Simulation summary

| compound | space group | case | method | remark | result |
|---|---|---|---|---|---|
| FeNiPt8 | P2/m | - | PET-OMat-S (machine-learned potential) | - | V/N 15 Å^3/atom |
| orthorhombic Pb<sub>3</sub>SnS<sub>4</sub> | Amm2 | - | LDA | without LO-TO splitting | highest Γ-point phonon frequency 247 cm-1 |
| tetragonal AgHg<sub>2</sub>InS<sub>4</sub> | I-42m | +3% uniaxial strain along [001] | PET-MAD-S 1.6 (machine-learned potential) | - | V/N 25 Å^3/atom |
| rock-salt InN | Fm-3m | -3% uniaxial strain along [110] | GFN1-xTB (tight binding) | - | E(ε) − E(0) 6.286 meV per atom; σ (uniaxial, tension positive) -4.878 GPa |